First-principles data

* elementary step AlH(CH3)2Cl* + Ti(CH3)Cl2* → Al(CH3)2Cl* + TiH(CH3)Cl2* on the Al-terminated (110) surface of γ-TiAl: r2SCAN+rVV10//rev-vdW-DF2 (remark: this method puts whole depositions too far uphill; a bond is so stretched that an adsorbate may be little more than its pieces; the energy of spin polarization is rev-vdW-DF2's; the slab's lower magnetic state isn't used) reaction energy (each species adsorbed separately) -0.48 eV
* pristine Mo(110), surface Mo atom (bonded to 10 Mo, and to Cl of the adsorbate; 0.1 Å above the adsorbate-free surface's top heavy atom) beside intact adsorbed HCl, at a coverage of 0.89/nm²: r2SCAN+rVV10 (remark: at best metastable, as a reacted form is lower) shortest bond length Mo-Mo 2.71 Å, longest bond length Mo-Mo 3.16 Å, bond length Mo-Cl (to the adsorbate) 2.67 Å